Simulation summary

r2SCAN+rVV10 predicts that the reaction GaCH3* → Ga* + CH3* (decomposition of an adsorbed fragment; the group's CH3 moves to a surface Ge atom that is two bonds from its site) bridging the two atoms of one dimer (Ge and Ge) on otherwise unpassivated Si(001)-(2×1) with Ge in the topmost layer (2.36 nm² simulation cell) (remark: the surface rearranged as it relaxed) has a length of the new C-Ge bond in the product of 1.97 Å.